First-principles data

Crystal	Symmetry	Case	Method	Remark	Result
ordered Sc0.5Ga0.5N	R-3m	point defect Ge_Ga, 1 in every 7 substituted	DFT-PBE	-	substitutional energy 1.69 eV
Ag6BiIn8Sb	Cm	-	DFT-PBEsol	-	electronic density of states near the Fermi level (within about 0.4 eV) 0.364 states/eV per atom; alloy formation enthalpy from the Pm parent compounds Ag3In4Sb and Ag3In4Bi -0.415 meV atom⁻¹
GeSi11	P3m1	point defect In_Ge, 1 in every 4 substituted	DFT-PBE	doubtful: it includes the strain energy of another functional's geometry	substitutional energy 1.25 eV
AlGa2Sb3(100) surface	I-4m2	8.8 Å thick layer	DFT-PBE	-	conduction band minimum below the vacuum level 4.03 eV
Y4AsO4Cl	P2/m	N substituting for O (site 1 of 2), 25% N	DFT-HSE06	doubtful	calculated largest gap near EF 1.265 eV; total spin magnetic moment of the cell 0.493 μ_B; maximum site-projected spin moment 0.176 μ_B
CoSi2	I4/mmm	point defect Sn_Si, (001)-oriented, in-plane biaxial strain of -1.2%, 1 of 16 sites doped	DFT-PBEsol	doubtful: it includes the strain energy of another functional's geometry	substitutional energy 2.02 eV
C5GeSi4Sn2	P3m1	-	MACE-MPA-0 (machine-learned potential)	-	bulk modulus B0 141 GPa
C2HfNb	P-6m2	-	DFT-r2SCAN	-	V/N 11.8 A^3/atom